Calculations on the band of the Si-O stretch of OH bonded to Si (mixed with the motion of the slab's own bonds; the lower in wavenumber of 2 such; one mode per cell) at the reacting site before the step Hf-O-H* + SiMe3(NMe2) → Hf-O-SiMe3* + HNMe2 (earlier: HfCl4 binds at O-H and loses Cl as HCl, then H2O replaces the grafted group's Cl with OH, releasing HCl (three times)) on SiO2(101) (α-cristobalite, 4.9 single silanols/nm²) (supercell cross-section 1.6 nm²) with GGA-PBEsol (remark: such values missed their lab check in r2SCAN+rVV10) yield a harmonic normal-mode frequency of 893 cm-1.